Calculated properties

Q: What does r2SCAN+rVV10 give for a CuInP2S6-type CuLaP2S6 monolayer (relaxed from a polar starting point, downward polarization) (remark: not checked against measurements; another form is lower than the polar one)?
A: The minimum La–S distance for 6-fold coordinated La is 2.88 Å, the longest La-S distance for 6-coordinate La is 3.00 Å and the Cu-S bond length (3-coordinated Cu) is 2.26 Å.